formula & space group & functional & largest site-resolved magnetic moment [μB] & volume magnetization μ_0M [T] & energy of the lowest non-ferromagnetic order relative to the ferromagnetic state [meV per magnetic atom] \\
\hline
Co₃Sb₂O₆ & I4̄3m & r2SCAN+U & 2.48 & 0.00 & -22 \\